First-principles data

Crystal & Symmetry & Functional & Average volume per atom [Å3/atom] \\
\hline
ScTiCu₄ZnGa & No. 123 & r²SCAN & 14 \\
RhIrZnSn & No. 216 & r²SCAN & 15 \\
La3TeO6Cl3 & P63/m & r²SCAN & 16 \\
Li3ReH8 & Cm & r²SCAN & 8 \\